First-principles data

When the reaction Ru(dmpd)2* → Ru(CH3C(CH)CHC(CH2)CH3)(dmpd)* + H* on Ru(0001) precovered with 3.8 NH per nm² (1.59 nm² cell, dmpd: 2,4-dimethylpentadienyl) is calculated with optB88-vdW//rev-vdW-DF2 (remark: the same calculation in rev-vdW-DF2 missed its lab check on clean surfaces' barriers; the barrier may be too low, as DFT didn't follow the whole path), the intrinsic activation energy of the surface step, from the adsorbed reactant is 0.41 eV.

When CH3CHCH2* dissociation into CH3CHCH* and H* on the Si-terminated C49-TiSi2(021) surface (a < c < b) is calculated with r2SCAN+rVV10//rev-vdW-DF2 (remark: not checked against measurements), the reaction energy E_rxn, non-interacting separate adsorbates is -0.19 eV.

We ran DD-PBE0 on interstitial O in amorphous In-Ga-O with an In/Ga atomic ratio of 1/5 (at the position where it settles into a peroxide moiety at charge 0, one O bridging Ga atoms at 1.91 and 2.04 Å, the other bridging Ga atoms at 2.08 and 2.21 Å) (remark: a learned potential made the glass; not checked against measurements, and a related check on crystals missed; one site in one model; includes a lasting rearrangement of the glass) and found that its charge-state transition level (0/−2) under the CBM is 1.72 eV and its charge-state transition level (0/−2) referenced to the VBM is 2.70 eV.

When gaseous Ru(PF3)2 (name: bis(trifluorophosphine)ruthenium) is calculated with PBE0-D3(BJ)//ωB97X-D3(BJ) (remark: not checked against measurements), the negative-ion vertical detachment energy is 2.65 eV.

We ran transition-state theory on rev-vdW-DF2//r2SCAN+rVV10 on Mo(CO)6 adsorbed on a full inhibitor layer of butyl(dimethylamino)dimethylsilane (bound by SiMe2(nBu)(NMe2) + H* → SiC6H15* + C2H7N; 2.7 per nm²), less one molecule per cell, on amorphous Al2O3 with 7.2 OH per nm² (1.11 nm² cell, gas at 10 Pa) (remark: not checked against measurements; one patch of a glass that a learned potential made; the reference layer relaxed to a lower form; the slab has a lower form; with estimated vibrations) and found that its log10(equilibrium coverage) of the molecularly adsorbed species at 250 °C, as a fraction of sites and with reactions neglected is -9.5.

When the CH2NH2 adsorbate on Mo(321) is calculated with optB88-vdW//rev-vdW-DF2 (remark: the same calculation in rev-vdW-DF2 missed its lab check), the formation energy w.r.t. CH4(g) + NH3(g) + H2(g) is -0.26 eV.

We ran B2GP-PLYP-D3(BJ)//ωB97X-D3(BJ) on the gas-phase electron-impact dissociative ionization HfO + e⁻ → O⁺ + Hf + 2e⁻ (remark: not checked against measurements; includes a large, rough spin-orbit shift; an atom's spin-orbit lowering may be too small) and found that its thermochemical threshold E_th(0 K) is 22.13 eV.

When F-decorated O vacancy near the interface of amorphous SiO2 on amorphous InGaZnO4 (d_int = 5.6 Å (in a-SiO2, from interface #1)) is calculated with r²SCAN (remark: one site in one model; includes a wider rearrangement of the stack; not checked against measurements), the fluorine binding energy with respect to interstitial F 3.8 Å into amorphous SiO2 (positive = bound), Fermi level at the valence-band maximum of amorphous InGaZnO4 is 3.20 eV.

When the reaction SiMe3(NMe2) → SiMe3* + NMe2* (SiMe3(NMe2) = (dimethylamino)trimethylsilane) on hydroxylated m-ZrO2(-111) surface (4.5 bridging OH/nm²) (surface cell area 1.33 nm²) is calculated with ωB97M-V//r2SCAN+rVV10 (remark: r2SCAN+rVV10 missed its lab check on barriers; includes a rearrangement of the surface; the saddle may be that of another motion), the ΔE‡ (from the adsorbed state) is 1.30 eV.

We ran r2SCAN+rVV10 on MgO(100) (initially clean) + 8.5 HCl(ads) per nm² (1.41 nm² supercell) (remark: a rebuilt layer, which a real surface needn't reach) and found that its Q_Bader (mean) of added H bound to 1 O is 0.58 e and its mean H-O bond length for added H bonded to 1 O is 0.971 angstrom.

We ran r²SCAN on a C dopant on an O site (CO) in rutile (TiO2) and found that its carbon Bader net charge at a total defect charge of +6 is 2.34 e and its carbon Bader net charge at a total defect charge of -2 is -1.33 e.

We ran HSE on P42/nmc tetragonal ZrO2 containing 3.12% gallium and 3.12% niobium on the metal sites (zero pressure, one Zr30GaNbO64 SQS) (remark: not checked against measurements) and found that its ε_∞ (mean) is 4.74.

We ran transition-state theory on r2SCAN+rVV10 with PBEsol's prefactor on a single Ir adatom at an Mn-substituted B-type step of Ir(111), with every second edge atom replaced by Mn (remark: this method missed its lab check on barriers; the adatom is metastable, as it's lower once it enters or rearranges the surface; the added element's arrangement is assumed; the prefactor is assumed, and may be tenfold off) and found that its k_ex,down per path (T = 25 °C) is 1.1e+07 s⁻¹, its k_ex,down per path (T = 100 °C) is 1.3e+08 s⁻¹, its k_ex,down per path (T = 250 °C) is 2.2e+09 s⁻¹ and its k_ex,down per path (T = 400 °C) is 1.1e+10 s⁻¹.

We ran ωB97M-V//ωB97X-D3(BJ) on the gas-phase dissociative ionization e⁻ + ZrCl4(py) → ZrCl4⁺ + pyridine + 2 e⁻ (py: pyridine) (remark: not checked against measurements) and found that its thermochemical threshold E_th(0 K) is 12.28 eV.

We ran B2GP-PLYP-D3(BJ)//ωB97X-D3(BJ) on the gas-phase dissociation CH2=CHCN → CH2CCN + H (parent molecule: acrylonitrile) (remark: not checked against measurements; spin-contaminated) and found that its bond dissociation energy at 0 K is 4.53 eV.

We ran transition-state theory on rev-vdW-DF2//r2SCAN+rVV10 on the reaction SnCl2(g) + H* → SnHCl2* (insertion in a surface bond) at a surface Ge atom on hydrogen-terminated Ge(110) surface (1.36 nm² supercell) (remark: not checked against measurements) and found that its log10 r (r in s⁻¹ per free site), from the gas phase at 1 Torr and 300 °C is -6.8, its log10 r (r in s⁻¹ per free site), from the gas phase at 1 Torr and 400 °C is -5.5, its log10 r (r in s⁻¹ per free site), from the gas phase at 1 Torr and 500 °C is -4.6, its log10 of the rate constant in s⁻¹ from the adsorbed state at 300 °C is 0.0, its log10 of the rate constant in s⁻¹ from the adsorbed state at 400 °C is 1.8 and its log10 of the rate constant in s⁻¹ from the adsorbed state at 500 °C is 3.2.

When SiCl2F2 adsorbed on Ni-terminated δ-Ni2Si(100) (axes b < a < c) is calculated with rev-vdW-DF2 (remark: this method missed its lab check), the adsorption energy (negative values indicate binding) is -0.75 eV and the formation energy (gas-phase reference states: HF, SiH4, HCl, H2) is -4.88 eV.

When an O atom (bonded to 1 In, 1 Ga and 1 Zn; 3.37 Å from the defect) at an O vacancy (charge +2; the missing O was bonded to 2 Ga and 1 Zn; nearest metals Zn at 1.7 Å, Ga at 2.6 Å, Ga at 2.8 Å, Ga at 3.6 Å and Ga at 3.7 Å) in a-InGaZnO4 (low density, 5.24 g/cc) is calculated with r²SCAN (remark: such values missed their lab check; a learned potential made the glass; includes a lasting rearrangement of the glass), the electric quadrupole coupling constant C_Q of the O-17 nucleus is 5.03 MHz and the EFG asymmetry parameter η is 0.29.

When gaseous ZrBr2 (name: zirconium dibromide) is calculated with ωB97X-D3(BJ), the Hirshfeld charge on Zr is 0.43 e, the charge on each bromine atom by Hirshfeld partitioning is -0.22 e, the Hirshfeld ρ_s(Zr) is 1.93 and the Hirshfeld spin on each Br is 0.04.

We ran DD-PBE0 on HSE06 geometries on interstitial O adjacent to a H interstitial (O_{i}–H_{i}) in bixbyite In2O3 (charge 0, spin 1/2, about C1 symmetry, nucleus: In with 7 O at 2.16 to 2.39 Å and 1 H at 2.43 Å, 2.18 Å from the atom with the most spin) (remark: this charge is never the stable one) and found that its ¹¹⁵In nuclear quadrupole coupling constant is 101 MHz and its net spin within the atom's Voronoi cell is -0.003 electrons.

We ran HSE06 on r2SCAN geometries on an O atom (bonded to 4 Zn; 3.74 Å from the defect) at interstitial H (charge -1; as a hydroxyl; nearest metals Zn at 2.3 Å, Zn at 2.3 Å, In at 2.5 Å, Zn at 2.6 Å and Zn at 2.6 Å) in amorphous In-Zn oxide (In:Zn = 1:5) (remark: such values missed their lab check; a learned potential made the glass; it may ionize in a larger cell; metals trap two of the electrons, and in HSE06 such forms are almost never as stable as charge +1; includes a lasting rearrangement of the glass) and found that its electric quadrupole coupling constant C_Q of the O-17 nucleus is -2.43 MHz.

When gaseous BiCl2 (name: bismuth dichloride) is calculated with PBE0-D3(BJ)//ωB97X-D3(BJ) (remark: not checked against measurements), the vertical ionization potential is 8.41 eV, the adiabatic ionisation energy is 8.34 eV, the vertical electron affinity EA_v is 1.92 eV, the EA_adiab is 2.37 eV and the negative-ion vertical detachment energy is 3.39 eV.

When a Sc dopant on a Ga site (ScGa) in monoclinic Ga2O3 (Ga(oct) site, charge state 0, directional average) is calculated with r2SCAN + T-matrix and Boltzmann transport (remark: this method missed its lab check), the κ_ph (T = 300 K, n_def = 1 × 10¹⁷ cm⁻³) is 18.7 W/m·K, the lattice thermal conductivity at 300 K for a defect concentration of 1 × 10¹⁸ cm⁻³ is 18.7 W/m·K, the κ_lat(300 K) at a defect concentration of 1×10¹⁹ cm⁻³ is 18.7 W/m·K, the lattice heat conductivity for 1 × 10²⁰ defects per cubic centimetre at 300 K is 18.2 W/m·K and the lattice thermal conductivity at 300 K for a defect concentration of 1 × 10²¹ cm⁻³ is 14.9 W/m·K.

When the reaction H2O* → OH* + H* on Si-terminated tetragonal MoSi2(112) precovered with 14.5 O per nm² (1.24 nm² cell) is calculated with rev-vdW-DF2 (remark: this method missed its lab check on clean surfaces' barriers; the layer has a lower arrangement that the search missed; the barrier may be too high, as the path starts above the reactants' lowest state; the surface itself rearranges; the layer rearranges into a higher form than its reference, and a lower one may exist; may include a further rebuilding of the surface), the E_TS(covered) − E_TS(clean), both relative to the gas phase is 0.30 eV.